First-principles data

Within HSE06, trigonal PbCs2F6 in P-3m1 (external pressure of 3 GPa) is found to have a computed band gap of 5.93 eV.